First-principles data

crystal, space group, case, functional, remark, result
gas-phase dissociative attachment (e + RuCl(NH2) → NH2⁻ + RuCl), -, -, PBE0-D3(BJ)//ωB97X-D3(BJ), not checked against measurements, thermochemical threshold at 0 K 2.52 eV
gas-phase dissociative ionization e⁻ + Zn(OMe) → Zn⁺ + OCH3 + 2 e⁻, -, -, r²SCAN-D4//ωB97X-D3(BJ), not checked against measurements, thermochemical threshold at 0 K 10.64 eV
"first intermediate in the aqueous cleavage of the Si-Si bond of Si(OH)2-Si on an edge of a ten-atom cage cut from silicon and capped with H, as on a (100) face (a cluster model of silicon) by F⁻", -, "3 further explicit waters, etchant at 1 mol/L, associative path; at this point: adduct", ωB97M-V/SMD//B3LYP-D4, -, Wiberg bond index of the Si–Si bond to the leaving group 0.75; net atomic charge of the silicon centre from intrinsic atomic orbitals 1.27 e; IAO-derived partial atomic charge on the Si being displaced -0.11 e; Wiberg index of the Si–F bond just formed 0.41
amorphous SiBCN with 8% H (modelled as Si28B24N54C8H10), -, "one CH4 molecule, at one cell's bottleneck, in a ring of 3 Si, 4 B, 1 C and 6 N atoms, centred 1.37 Å from the nearest atom of the undisturbed glass, closest contact H to H 1.90 Å", r²SCAN+rVV10, "the glass is a bond-switching model; for the intact gas, which may also react with the glass", jump distance 4.9 angstrom; maximum net displacement of a glass atom in the jump over the barrier 1.3 angstrom; single-hop migration barrier from the shallower site (coarser settings) 0.14 eV; ETS − E(deeper site) for that single hop at coarser settings 3.26 eV
hexagonal titanium, P63/mmc, "non-close-packed step running along [1-100] on the (0001) surface, stepped (11-24) face without reconstruction, monolayer steps, 2.9 Å terrace width, two alternating steps averaged, mean of the 9-coordinate Ti atoms counting bonds up to 3.41 Å", DFT-PBEsol, -, outward displacement from the bulk position normal to the vicinal surface -0.17 angstrom; mean bond-length relaxation (d − d_bulk)/d_bulk -1.6 %; centroid of the occupied d-projected DOS with respect to EF -1.03 eV
gallium mononitride, -, "Al on the Ga site neighboring a N self-interstitial, charge -1, C1 symmetry, local vibrational mode: the highest of 8", DFT-r2SCAN, -, fractional contribution of the defect's nitrogen atom to the kinetic energy of the mode 0.69; normalised kinetic energy distribution (KED) weight in the mode for a neighbouring N atom 1.49 Å away from the defect's N 0.26; angle of the mode eigenvector to the crystallographic c axis at the defect's nitrogen atom 68 deg
amorphous InGaZnO4, -, "O atom (bonded to 1 In, 1 Ga and 2 Zn; 2.97 Å from the defect) at an O vacancy holding one H (charge -1; as H on metal; the missing O was bonded to 3 In and 1 Ga; nearest metals Ga at 1.5 Å, Zn at 1.9 Å, Ga at 2.2 Å, Zn at 3.2 Å and Ga at 3.3 Å)", DFT-r2SCAN, "such values missed their lab check; a learned potential made the glass; metals trap two of the electrons, and in HSE06 such forms are almost never as stable as charge +1", C_Q(¹⁷O) -2.54 MHz; EFG asymmetry parameter η 0.85
gas-phase dissociative ionization e⁻ + SiMe(NH2) → Si(NH2) + CH3⁺ + 2 e⁻, -, -, B2GP-PLYP-D3(BJ)//ωB97X-D3(BJ), not checked against measurements, thermochemical threshold at 0 K 12.80 eV
amorphous phase of Al2O3, -, "reaction Al-O + CH3OH → Al-OCH3 + H-O of one molecule with one Al-O bond, one representative bond of length 1.81 Å between the attacked Al (bound to 4 O) and the departing O (bound to 4 Al, at 105°, 106° and 109° to the bond)", transition-state theory on r²SCAN+rVV10, "not checked against measurements; a learned potential made the glass; other bonds change too; may be several orders of magnitude too high; the search is unsure in glasses with a metal; includes the molecule's move from another atom, where it may react more easily; a higher saddle may lie on the way; no tunnelling or back reaction", "common logarithm of the rate constant in s⁻¹ at T = 25 °C, given a molecule neighboring the bond -10.4"
w-GaN:Gd with Gd at 4.17% of cation sites, -, "σ = 0, Ga46Gd2N48 SQS (one configuration), lowest path found for P reversal of 48 f.u., no constraint on the path", r²SCAN+rVV10, not checked against measurements, polarization switching barrier 111.6 meV per formula unit
clean (111) surface of copper, -, "H2 adsorbed on a full inhibitor layer of pivalic acid (bound by tBuCOOH → C5H9O2* + ½ H2; 3.4 per nm²), 1.48 nm² periodic slab, gas held at 10 Pa", transition-state theory on rev-vdW-DF2//r²SCAN+rVV10, r2SCAN+rVV10 missed its lab check on layers' densities and losses, "common logarithm of the fraction of sites occupied by the intact molecule at equilibrium at 250 °C, disregarding reactions -8.8"
"Gd- and Ta-codoped o-Hf0.5Zr0.5O2 (Pca2₁), Gd at 6.25% and Ta at 6.25% of the cation sublattice", -, "fully relaxed, single Hf14Zr14Gd2Ta2O64 SQS", DFT-PBEsol, not checked against measurements, K_VRH 209 GPa; G_VRH 104 GPa
monoclinic hafnium zirconate, Pc, "C on the O site neighboring Mg on the Hf site, polar orthorhombic phase, Hf and Zr in alternate (001) planes, charge +2, at a 3-fold site of O, C1 symmetry, local vibrational mode: the highest of 3, mainly a stretch of O-C", PBEsol at r²SCAN's lattice, "its lab check passed, but had no case like this", harmonic vibrational frequency 1293 cm-1
ZrSiO4, I41/amd, Sn on Zr's site, DFT-HSE06, this charge state isn't settled, "shortest Sn–O bond length, q = +2 2.01 angstrom; off-centre displacement of the Sn atom at charge +2 0.28 angstrom; shortest Sn–O bond length, q = 0 2.11 angstrom; off-centre displacement of the Sn atom at charge 0 0.00 angstrom; shortest Sn–O bond length, q = -2 2.31 angstrom; off-centre displacement of the Sn atom at charge -2 0.00 angstrom"
amorphous SiO2 with 4.1 OH per nm², -, "Si2H6 adsorbed, 1.45 nm² cell", transition-state theory on rev-vdW-DF2//r²SCAN+rVV10, not checked against measurements; one patch of a glass that a learned potential made; the slab has a lower form, activation energy of non-dissociative desorption at 250 °C (Arrhenius) 0.40 eV; decadic logarithm of the molecular desorption rate constant in s⁻¹ at 150 °C 10.6; decadic logarithm of the molecular desorption rate constant in s⁻¹ at 250 °C 11.5; decadic logarithm of the molecular desorption rate constant in s⁻¹ at 350 °C 12.1; decadic logarithm of the molecular desorption rate constant in s⁻¹ at 450 °C 12.5
rutile SnO2, P42/mnm, "vacancy of O, in its lowest form at each charge", DFT-HSE06, not checked against measurements, "V_rel (q = +2, EF = VBM) 1.4 Å^3; relaxation volume in charge state +2 with the Fermi level at the conduction band minimum 19.0 Å^3; sensitivity of the defect formation energy to biaxial tensile strain in the (001) plane, charge state +2, electron chemical potential at the VBM 27 meV/%; dE_f/dε (uniaxial stress ∥ [100], tensile ε > 0, q = +2, EF = E_VBM) 6 meV/%"
pristine rhodium (111) substrate, -, "Cl atom (bonded to Ti, and to 2 Rh of the surface; one of 2 alike) of intact adsorbed TiCl4, adsorbate coverage of 1.01 per nm²", r²SCAN+rVV10, -, Cl-Ti bond distance 2.46 angstrom; distance from Cl to the nearest surface Rh atom 2.52 angstrom; longest adsorbate–surface Cl–Rh bond 2.56 angstrom; z − z(top heavy atom of the adsorbate-free surface) 2.2 angstrom
aqueous ligand substitution [Zr(OH)4(H2O)2] + NH3 → [Zr(NH3)(OH)4(H2O)] + H2O, -, -, ωB97M-V/C-PCM//B3LYP-D4 with no outer waters, "not checked against measurements, and ωB97M-V/SMD's mean absolute error on binding constants is 8.1 log units", decadic logarithm of Keq at 25 °C 2.1
gas-phase reaction CoCp(CO)(NCMe) → CoCp(CO) + MeCN, -, NCMe: acetonitrile, r²SCAN-D4//PBE0-D3(BJ), this method missed its lab check; a ground state's spin is unsure, DH_298 (bond dissociation enthalpy) 87.9 kJ/mol
SiH3 adsorbed on Mo(110) precovered with 8.0 O per nm², -, 1.12 nm² cell, rev-vdW-DF2, "the layer rearranges into a higher form than its reference, and a lower one may exist; an adsorbed state may be short-lived", net Bader charge of the adsorbate -0.40 e; change in surface work function after adsorption 0.03 eV; highest harmonic wavenumber of the adsorbate 2152 cm-1
Au, Fm-3m, "W on Au's site next to a vacancy of Au, in the lowest form on its migration path", RPBE, the same calculation in PBEsol missed its lab check, defect relaxation volume -9.4 Å^3
second transition state in the aqueous cleavage of the Si-Si bond of Si(SiH3)(CH3)(OH)-SiH3 (a cluster model of silicon with carbon) by HF, -, "3 further explicit waters, etchant at 1 mol/L, associative path; at this point: Si-Si breaks and 2 H transfers", B3LYP-D4/C-PCM, -, Si-Si bond distance (bond to the leaving group) 3.334 angstrom; imaginary frequency magnitude 88 cm-1
wurtzite ZnO with Li on 8.33% of the cation sites and B on 8.33% of the cation sites, -, "stress-free, one quasi-random Zn40Li4B4O48 cell", DFT-HSE06, not checked against measurements, static dielectric constant perpendicular to c at fixed strain 9.11; static dielectric constant along c at fixed strain 9.26
dissociation of adsorbed Co(C2H5)Cl into adsorbed Co(C2H4)Cl and H on Co(0001), -, -, r²SCAN+rVV10//rev-vdW-DF2, the same calculation in rev-vdW-DF2 missed its lab check, barrier height from the adsorbed reactant to the transition state 0.56 eV